hexagonal CaEu2Te3 (space group #182) | r2SCAN | calculated band gap 0.0 eV